{"formula": "In3GaAs2Sb2", "sg": "R3m, No. 160", "case": "uniaxially strained by -1% along [11-20]", "xc": "PBE", "strain energy [meV/atom]": 0.563, "axial stress under uniaxial loading (tensile positive) [GPa]": -0.600}
{"formula": "hawleyite (CdS)", "case": "(111)-plane biaxial strain: -0.75%", "xc": "PET-MAD-S 1.6+D3(BJ) (machine-learned potential)", "strain energy [meV/atom]": 0.651, "mean in-plane stress σ_∥ (positive = tensile) [GPa]": -0.613}
{"formula": "ordered MoS0.5Se1.5", "sg": "P3m1, No. 156", "case": "(0001)-plane biaxial strain: -1.5%", "xc": "PBE+D3(BJ)", "strain energy [meV/atom]": 6.476, "mean in-plane stress σ_∥ (positive = tensile) [GPa]": -3.643}
{"formula": "ordered Ge0.75Si0.25", "sg": "P3m1, No. 156", "case": "uniaxially strained by +1.2% along [11-20]", "xc": "PBEsol", "strain energy [meV/atom]": 1.136, "axial stress under uniaxial loading (tensile positive) [GPa]": 1.516}
{"formula": "Ga-II", "sg": "I-43d, No. 220", "case": "+3% strain along the [110] axis, no transverse cell relaxation", "xc": "PET-OMat-S (machine-learned potential)", "strain energy [meV/atom]": -0.615, "axial stress under uniaxial loading (tensile positive) [GPa]": 0.545}
{"formula": "Ba2TiSnO6", "sg": "P4mm, No. 99", "case": "(001)-plane biaxial strain: -0.5%", "xc": "PBE", "strain energy [meV/atom]": 0.706, "mean in-plane stress σ_∥ (positive = tensile) [GPa]": -1.433}
{"formula": "Hg2ZnTe3", "sg": "Imm2, No. 44", "case": "-2.25% strain along the [100] axis, no transverse cell relaxation", "xc": "Stillinger-Weber (force field)", "strain energy [meV/atom]": 3.712, "axial stress under uniaxial loading (tensile positive) [GPa]": -1.630}
{"formula": "TiO2", "sg": "P3_221, No. 154", "case": "(0001)-plane biaxial strain: -0.8%", "xc": "PW91", "strain energy [meV/atom]": 0.471, "mean in-plane stress σ_∥ (positive = tensile) [GPa]": -0.477}